[LDA] perovskite SrZrO3 with 1 Mg for Zr and 2 Ta for Zr in 8 formula units, lowest arrangement found, stress-free, space group P-1, pseudocubic axes a ≤ b ≤ c (remark: not checked against measurements): lattice constant a = 4.012 Å, lattice constant b = 4.015 Å, lattice constant c = 4.024 Å, volume per formula unit = 64.82 Å³, mean bond angle at the anions that join octahedra = 156.8 degrees, largest deviation of a cell angle from 90° = 0.3 degrees
[PBE0-D3(BJ) on r²SCAN+rVV10 geometries] a-Nb2O5, one triplet O2 molecule, at one cell's lowest site, centred 1.17 Å from the nearest atom of the undisturbed glass, closest contact O to O 2.67 Å (remark: not checked against measurements; a learned potential made the glass; bonds of the glass change; the search can miss sites where the gas takes an electron or reacts; counted from a lower form of the glass): solution energy (from the free gas, negative if bound) = 0.11 eV